Computed values

Tl₂SBr₆ [#225] / DFT-LDA (remark: doubtful) / direction-averaged hole mass mh (harmonic mean) 0.883 mₑ